DFT results

Formula, System, Functional, Remark, Energy of the transition state relative to the gas-phase reactant [eV]
HCOOH* → HCOO* + H* on Mo(110) precovered with 5.3 Cl/nm², slab cell with a surface area of 1.12 nm², RPBE//rev-vdW-DF2, "the barrier may be too high, as the path starts above the reactants' lowest state; the layer rearranges into a higher form than its reference, and a lower one may exist; any barrier to entering the layer is left out", 0.38
reaction Ru(acac)2(CO)2* → Ru(CH3C(O)CHC(CH2)O)(acac)(CO)2* + H* on Ru(0001) precovered with 12.6 Si per nm², "1.59 nm² cell, acac: acetylacetonate", optB88-vdW//rev-vdW-DF2, "the same calculation in rev-vdW-DF2 missed its lab check on clean surfaces' barriers; the layer has a lower arrangement that the search missed; the barrier may be far too high, as the path may not begin at the reactant's lowest pose; the surface itself rearranges; the layer rearranges into a lower form than its reference; the search may have missed a lower arrangement of the layer; only an estimate, as no saddle converged", -0.27
MoOBr4* → MoOBr3* + Br* on the Si-terminated tetragonal MoSi2(112) surface, -, r2SCAN+rVV10//rev-vdW-DF2, the same calculation in rev-vdW-DF2 missed its lab check; further bonds break past the saddle, -3.84
the reaction cyclo[CH2CH2CH2CH2CH2CH2]* → cyclo[CH2CH2CH2CH2CH2CH]* + H* on Rh(211), -, RPBE//rev-vdW-DF2, -, 0.85